We ran transition-state theory on optB88-vdW//r²SCAN+rVV10 on the reaction O-H* + Hf(NMe2)4 → O-Hf(NMe2)3* + HNMe2 (Hf(NMe2)4 = tetrakis(dimethylamido)hafnium) at a full inhibitor layer of 1,2-ethanedithiol (bound by ethanedithiol + OH* → C2H5S2* + H2O; 3.3 per nm²) on amorphous HfO2 with 6.7 OH per nm² (1.19 nm² cell, gas at 10 Pa) (remark: not checked against measurements; a surface atom is drawn up, over an unknown barrier; from a constrained structure, not a true saddle; one patch of a glass that a learned potential made; with estimated vibrations) and found that its lg(r_net / s⁻¹) per site, competing pathways excluded, T = 150 °C is -13.5, its lg(r_net / s⁻¹) per site, competing pathways excluded, T = 250 °C is -12.0 and its lg(r_net / s⁻¹) per site, competing pathways excluded, T = 350 °C is -10.9.